First-principles data

We ran transition-state theory on optB88-vdW//r2SCAN+rVV10 on bis(cyclopentadienyl)cobalt adsorbed on a full inhibitor layer of butanethiol (bound by BuSH → C4H9S* + ½ H2; 5.7 per nm²), less one molecule per cell, on bare Ru(0001) (1.57 nm² cell, gas at 10 Pa) (remark: not checked against measurements; with estimated vibrations) and found that its base-10 logarithm of the equilibrium fractional coverage of the intact adsorbate at 250 °C, without reactions is -6.9.

We ran transition-state theory on optB88-vdW//r2SCAN+rVV10 on the reaction O-H* + Mo(MeCp)(CO)2(NO) → O-Mo(CO)2(NO)* + MeCpH (Mo(MeCp)(CO)2(NO) = dicarbonyl(methylcyclopentadienyl)(nitrosyl)molybdenum) at a full inhibitor layer of (dimethylamino)trimethylsilane (bound by SiMe3(NMe2) + H* → SiC3H9* + C2H7N; 2.8 per nm²), less one molecule per cell, on amorphous SiO₂ with 4.1 OH/nm² (1.45 nm² slab cell, gas phase at 10 Pa) (remark: not checked against measurements; from a constrained structure, not a true saddle; includes a rearrangement of the surface; one patch of a glass that a learned potential made; the slab has a lower form; with estimated vibrations) and found that its decadic logarithm of the reverse reaction rate constant, k in s⁻¹, at 250 °C is 9.2.

When Mo(CO)6 adsorbed on a-HfO₂ surface covered with fluorine at 6.7 atoms/nm² (1.19 nm² slab cell, gas phase at 10 Pa) is calculated with transition-state theory on ωB97M-V//r2SCAN+rVV10 (remark: not checked against measurements; includes a rearrangement of the surface; one patch of a glass that a learned potential made; the slab has a lower form), the base-10 logarithm of the equilibrium fractional coverage of the intact adsorbate at 250 °C, without reactions is -5.3.

We ran transition-state theory on r2SCAN+rVV10 on the reaction [C6H5N]H* + SiH2(NEt2)2 → [C6H5N]SiH2(NEt2)* + HNEt2 (SiH2(NEt2)2 = bis(diethylamino)silane) at a full inhibitor layer of aniline (bound by aniline → C6H6N* + ½ H2; 5.4 per nm²), less one molecule per cell, on clean Cu(111) surface (1.48 nm² slab cell, gas phase at 10 Pa) (remark: not checked against measurements; a higher saddle may lie on the way; an unconfirmed saddle; with estimated vibrations) and found that its log₁₀ of the net reaction rate per surface site (s⁻¹) at 150 °C, side reactions ignored is -24.9, its log₁₀ of the net reaction rate per surface site (s⁻¹) at 250 °C, side reactions ignored is -20.7 and its log₁₀ of the net reaction rate per surface site (s⁻¹) at 350 °C, side reactions ignored is -17.8.

When RuO4 adsorbed on a full inhibitor layer of methanethiol (bound by MeSH → CH3S* + ½ H2; 6.2 per nm²) on bare TiN(100) surface (1.78 nm² surface unit cell) is calculated with rev-vdW-DF2//r2SCAN+rVV10 (remark: not checked against measurements), the molecular adsorption energy (negative if bound) is -1.45 eV.

We ran transition-state theory on HSE06-D3(BJ)//r2SCAN+rVV10 on the reaction [C8H17O3P]H* + Hf(NMe2)4 → [C8H17O3P]Hf(NMe2)3* + HNMe2 (Hf(NMe2)4 = tetrakis(dimethylamido)hafnium) at a full inhibitor layer of octylphosphonic acid (bound by OctPO3H2 + NH2* → PC8H18O3* + NH3; 4.3 per nm²), less one molecule per cell, on amorphous Si₃N₄ with 4.3×10¹⁴ cm⁻² NH₂ and 4.3×10¹⁴ cm⁻² NH (1.16 nm² slab cell, gas phase at 10 Pa) (remark: not checked against measurements; from a constrained structure, not a true saddle; its edge-sharing tetrahedra may be unusually reactive; one patch of a glass that a learned potential made; the reference layer relaxed to a lower form; the slab has a lower form; with estimated vibrations) and found that its log₁₀ of the net reaction rate per surface site (s⁻¹) at 150 °C, side reactions ignored is -15.4, its log₁₀ of the net reaction rate per surface site (s⁻¹) at 250 °C, side reactions ignored is -13.7 and its log₁₀ of the net reaction rate per surface site (s⁻¹) at 350 °C, side reactions ignored is -12.6.

We ran transition-state theory on rev-vdW-DF2//r2SCAN+rVV10 on the reaction C2H5O* → C2H5* + O* at a full inhibitor layer of ethanol (bound by EtOH → C2H5O* + ½ H2; 5.9 per nm²) on clean Mo(110) surface (1.54 nm² surface unit cell) (remark: r2SCAN+rVV10 missed its lab check on layers' densities and losses; the products may lie far above their lowest places; the reference surface relaxed to a lower form; the top and products are at different molecules of the layer; with estimated vibrations) and found that its decadic logarithm of the reverse reaction rate constant, k in s⁻¹, at 250 °C is -1.4.

We ran r2SCAN+rVV10 on the reaction [C4H9S]* + WCl5 → Cl* + [C4H9S]WCl4 at a full inhibitor layer of butanethiol (bound by BuSH → C4H9S* + ½ H2; 6.1 per nm²) on clean W(110) surface (1.48 nm² surface unit cell) (remark: not checked against measurements; a higher saddle may lie on the way; an inhibitor lifts off the surface, over an unknown barrier; includes a rearrangement of the surface; the top may be a constrained point on the way into the layer) and found that its transition-state energy referenced to the reactants at infinite separation is 1.34 eV.

When the reaction Co(CO)2(C5H4)* + H2 → Co(CO)(C5H4)(H2)* + CO (with the co-reactant's H-H bond parted) on Cu2O(100) with 5.6 bridging OH per nm² (a model of copper's native oxide), carrying the product of CoCp(CO)2 → C7H4CoO2* + H* (by C-H scission) (1.43 nm² slab cell, gas phase at 10 Pa) is calculated with transition-state theory on r2SCAN+rVV10 (remark: not checked against measurements; a higher saddle may lie on the way; a spin crossing wasn't calculated; an approximate top, which may be no true saddle; its electronic state is in doubt; the precursor's own reaction is doubtful; with estimated vibrations), the activation energy of the reaction from the adsorbed state, from the local Arrhenius slope at 250 °C is 1.72 eV, the log10(A / s⁻¹) for the reaction from the adsorbed state at 250 °C is 12.1, the log10[k(250 °C)/s⁻¹] for the adsorbed precursor state reacting is -4.4, the decadic logarithm of the reverse reaction rate constant, k in s⁻¹, at 250 °C is 3.8 and the log10 of the reactive uptake coefficient at 250 °C is -17.5.